Calculated properties

* LaLuSeS2 (Cmc21): r2SCAN+rVV10 magnetization M 0.00 μ_B/atom
* CuCoO(PO4) (C2/c): r2SCANh magnetization M 0.00 μ_B/atom
* AcPtBi (R3m): r2SCAN+rVV10 magnetization M 0.00 μ_B/atom
* TlSr2CoO5 (P4/mmm): DFT (r2SCAN) (remark: the magnetic order is undecided) magnetization M 0.33 μ_B/atom
* NaCr3O8 (C2/m): DFT (r2SCAN) magnetization M 0.00 μ_B/atom
* Ca3Ga2P4 (Pnnm): DFT (r2SCAN) magnetization M 0.00 μ_B/atom
* Rb2AgFeCl6 (P-3m1): r2SCAN+U+rVV10 magnetization M 0.00 μ_B/atom
* BaMn2F6 (C2/m): r2SCAN+U magnetization M 0.00 μ_B/atom